DFT results

- orthorhombic Ba₂P₂O₇ (space group Amm2, orthorhombic): r²SCAN gap slope with pressure 25.9 meV/GPa, computed gap slope with log volume -1.26 eV, computed least direct gap slope with log volume -1.26 eV, hydrostatic bulk modulus 48.4 GPa